Computed values

r2SCAN gives Ti4Zn3In (P4/mmm) an average Ti Bader charge of 0.97 e, an average Zn Bader charge of -0.98 e and an average In Bader charge of -0.94 e.
r2SCAN+U gives AmGe2VO7 (C2) a net magnetization of 0.73 μ_B/atom.
r2SCAN predicts that SrAu4Bi (F-43m) has a principal component of the electric field gradient at the strontium site of 0.00 ×10²¹ V/m² and a principal component of the electric field gradient at the bismuth site of 0.00 ×10²¹ V/m².
r2SCAN+U+rVV10 gives RbCo2SbCl8 (R-3) a formation energy of -1.19 eV atom⁻¹.
r2SCAN+rVV10 predicts that Y6Ge2SbTe3 (C2/m) has an unscreened Drude plasma frequency ħω_p of 2.98 eV, a smallest eigenvalue of the unscreened plasma frequency tensor of 2.72 eV, a lowest plasmon frequency of 0.81 eV, an interband absorption onset energy of 0.92 eV, an optical transparency window width ΔE above the plasmon of 0.12 eV and a solar-weighted absorptance of an optically thick sample of 63 %.
r2SCAN+rVV10 gives AuAlTe2 (Pccm) a stiffness matrix element C11 of 16.4 GPa, a stiffness matrix element C12 of 19.3 GPa, a stiffness matrix element C13 of 12.9 GPa, a stiffness matrix element C22 of 65.2 GPa, a stiffness matrix element C23 of 11.4 GPa and a stiffness matrix element C33 of 48.8 GPa.
r2SCAN+rVV10 gives BaZnGeSe4 (Ama2) a Zn quadrupolar coupling constant C_Q (absolute value) of 4.66 MHz, a highest Zn NQR frequency of 1.36 MHz, a principal component of the electric field gradient at the germanium site of -0.85 ×10²¹ V/m², a (V_xx − V_yy)/V_zz at the Ge site of 0.50, a Ge quadrupolar coupling constant C_Q (absolute value) of 4.01 MHz and a highest Ge NQR frequency of 0.654 MHz.
r2SCAN predicts that Li3DySe3 (R-3) has a formation energy of -1.71 eV atom⁻¹.
r2SCAN predicts that GdAgO2 (P63/mmc) has an energy offset ΔE to the next same-spin valence band of 0.00 eV.
r2SCAN gives CoRh2Zn (Fm-3m) a mean atomic volume of 13.2 Å³/atom.
r2SCAN+rVV10 predicts that B8P4Br6 (P-1) has an average B Bader charge of 0.47 e, an average P Bader charge of -0.04 e and an average Br Bader charge of -0.60 e.
r2SCAN predicts that LuZn12 (I4/mmm) has an absorption cross section per unit volume of a small sphere in water from 400 to 700 nm of 7.8 μm²/μm³ and an absorption cross section per unit volume of a small sphere in water from 700 to 1350 nm of 3.7 μm²/μm³.
r2SCAN+U predicts that Tl2VF6 (C2/m) has a DOS effective mass m_d* of the conduction band of 7.0 m_e, a 300 K effective density of conduction-band states N_C of 4.6e+20 cm^-3, an energy distance to the next-lowest conduction band with the same spin orientation of 0.00 eV, a separation between E_c↑ and E_c↓ of 0.78 eV, a m_h* of 7.8 m_e and a m_h* (DOS) of 6.8 m_e.
r2SCAN + spin-orbit coupling gives Ra2Pt3O8 (C2/m) a magnitude of the valence-band spin splitting of 0.00 meV, a valence-band spin-splitting strength α_v of 0.00 eV Å, a CB spin splitting of 0.00 meV and a CB spin-splitting coefficient α of 0.00 eV Å.
r2SCAN gives MnFe2Rh9 (P4/mmm) a bare plasma frequency ω_pl of 4.79 eV, a root-mean-square Fermi velocity of 3.59 ×10⁵ m/s, a bulk resistivity × electron mean free path of 8.70 ×10⁻¹⁶ Ω m², a lowest free-carrier plasma energy of 4.23 eV, a max. plasma freq. of 5.05 eV and an electrical resistivity times electron mean free path (ρ·λ) for transport along the best axis of 7.90 ×10⁻¹⁶ Ω m².
r2SCAN predicts that Na6(PF6)F6 (P-1) has a largest sphere-integrated spin magnetisation of 0.43 μ_B.
r2SCAN predicts that Bi3MgZn2O8 (P-1) has a principal component of the electric field gradient at the magnesium site of 2.23 ×10²¹ V/m², a (V_xx − V_yy)/V_zz at the Mg site of 0.42, a Mg quadrupolar coupling constant C_Q (absolute value) of 10.7 MHz, a highest Mg NQR frequency of 3.11 MHz, a principal component of the electric field gradient at the zinc site of -7.42 ×10²¹ V/m² and a (V_xx − V_yy)/V_zz at the Zn site of 0.70.
r2SCAN+rVV10 gives NaAg2SbCl8 (P-1) an effective mass of electrons of 2.40 m_e.
r2SCAN gives NiRhPd (Pmm2) an average QTAIM atomic volume of Ni of 11.0 Å3, an average QTAIM atomic volume of Rh of 14.2 Å3 and an average QTAIM atomic volume of Pd of 14.8 Å3.
r2SCAN predicts that Mg8RhAu2 (C2/m) has a width of the hyperbolic region of 0.00 eV and an avg. Im ε_inter for λ from 800 to 2500 nm of 41.
r2SCAN+rVV10 predicts that SnNTe (P21/c) has an electron effective mass parallel to the layers of 0.12 m_e, a DOS effective mass m_d* of the conduction band of 2.8 m_e, a 300 K effective density of conduction-band states N_C of 1.2e+20 cm^-3, a gap to the next-higher conduction band of 0.00 eV, a m_h* of 0.090 m_e and an in-plane hole effective mass of 0.060 m_e.
r2SCAN gives Nd5Co19B6 (P6/mmm) a closest Co–B contact distance of 2.06 angstrom, a d_NN(Co–Co) of 2.44 angstrom and a closest Nd–Co contact distance of 2.92 angstrom.
r2SCAN+U predicts that Ra2Cu3O4Cl2 (I4/mmm) has a calculated band-gap energy of 0.30 eV.
r2SCAN predicts that Sc3NiIn5 (P-62m) has a lightness (L*) of 75, a CIELAB a* (+ red, − green) of 3, a CIE b* of -2 and a colour coordinate C* (CIELAB) of 3.